Simulation summary

formula, space group, method, mean atomic volume [A^3/atom]
W3Mo4, I4/mmm, r2SCAN+D3(BJ)-ATM+SOC, 16
CdSbP, C2, BEEF-vdW, 28